DFT results

Crystal, Space group, System, Theory, Remark, Nearest-neighbor W-Se distance (charge state -1) [Å], Displacement of W from the lattice site in charge state -1 [Å]
monoclinic arsenic(III) selenide, #14, "point defect W_As, occupying 4e with 3 Se neighbours at an average 2.43 Å", r2SCAN+rVV10, this charge state isn't settled, 2.40, 0.91